| Compound | Symmetry | System | Functional | Remark | Formation energy [eV] |
|---|---|---|---|---|---|
| rhombohedral SrAsH | #160 | neutral O at an interstitial site, 48-atom cell, from the pure elements | MACE-MPA-0 (machine-learned potential) | - | -2.5 |
| hexagonal BaPdTe | #194 | neutral Pd vacancy, 24-atom cell, from the pure elements | DFT-HSE06 | doubtful: it includes the strain energy of another functional's geometry | 0.5 |
| trigonal Sc6IrSb2 | #157 | neutral Sc vacancy (12-fold site), 27-atom cell, from the pure elements | DFT-HSE06 | doubtful: it includes the strain energy of another functional's geometry | 1.9 |
| Li4SSe | P4/mmm | neutral Se interstitial, 48-atom cell, from the pure elements | MACE-MPA-0 (machine-learned potential) | - | 1.6 |
| hexagonal HfZrCTe | #186 | neutral Te vacancy, 32-atom cell, from the pure elements | DFT-HSE06 | doubtful: it includes the strain energy of another functional's geometry | 3.0 |
| hexagonal Ta4SnC2As | #187 | neutral Sn-on-As antisite, 32-atom cell, from the pure elements | r2SCAN+SOC | - | 2.1 |
| orthorhombic Zr2Ti3NbN6 | #25 | neutral Ti-on-Zr antisite (site 2 of 2), 48-atom cell, from the pure elements | DFT-r2SCAN | - | -0.2 |
| rhombohedral Mg4AuSn | #166 | neutral Au interstitial, 24-atom cell, from the pure elements | DFT-PBEsol | - | -0.9 |
| cubic La4Sn3 | #220 | neutral La vacancy, 28-atom cell, Sn-rich | DFT-HSE06 | doubtful: it includes the strain energy of another functional's geometry | 2.0 |
| rhombohedral KNa2Ag3P2 | #166 | neutral Na-on-K antisite, 32-atom cell, from the pure elements | AM05 | doubtful: it includes the strain energy of another functional's geometry | 0.4 |
| Mg3Pd4In2 | P-3m1 | neutral Pd-on-In antisite, 36-atom cell, from the pure elements | BLYP | doubtful: it includes the strain energy of another functional's geometry | -0.5 |
| Sc2Rh4Pt2B | I4/mmm | neutral Pt vacancy, 36-atom cell, from the pure elements | DFT-r2SCAN | - | 2.7 |
| tetragonal Na4NpO5 | #87 | neutral Np-on-Na antisite, 30-atom cell, from the pure elements | MACE-MPA-0 (machine-learned potential) | - | -1.6 |
| trigonal Ga6Se5S | #156 | neutral Ga vacancy (site 6 of 6), 36-atom cell, from the pure elements | rVV10 | - | 2.6 |
| triclinic La3In3Ga | #2 | neutral Ga vacancy, 28-atom cell, from the pure elements | DFT-r2SCAN | - | 2.0 |
| trigonal ZrTi4NbN6 | #156 | neutral O at an interstitial site, 48-atom cell, from the pure elements | DFT-HSE06 | doubtful: it includes the strain energy of another functional's geometry | 1.0 |
| trigonal Ca2Au3Zn6 | #157 | neutral Zn-on-Au antisite, 33-atom cell, from the pure elements | PET-OMAD-S (machine-learned potential) | - | 0.8 |
| trigonal WMoCuAl9 | #149 | neutral Al vacancy (site 1 of 4), 36-atom cell, from the pure elements | DFT-HSE06 | doubtful: it includes the strain energy of another functional's geometry | 2.0 |
| rhombohedral H6Cu3NiO6Cl2 | #166 | neutral O interstitial, 36-atom cell, from the pure elements | DFT-r2SCAN | - | 1.2 |
| orthorhombic Sc3In2AlN6 | #25 | neutral In vacancy (site 1 of 2), 48-atom cell, from the pure elements | BEEF-vdW | doubtful: it includes the strain energy of another functional's geometry | 3.6 |
| cubic MgAgSn | #216 | neutral Sn-on-Ag antisite, 24-atom cell, from the pure elements | LAK | doubtful | 0.3 |
| Ti2Ni2Ga | P4/mbm | neutral Ti-on-Ga antisite, 30-atom cell, from the pure elements | PET-OMat-S (machine-learned potential) | - | 0.9 |
| cubic Y4Bi3 | #220 | neutral Y interstitial, 28-atom cell, Y-rich | MACE-MPA-0 (machine-learned potential) | - | 3.0 |
| orthorhombic In4Ga3Sb7 | #44 | neutral Sb vacancy (site 7 of 7), 28-atom cell, from the pure elements | MACE-MPA-0 (machine-learned potential) | - | 1.9 |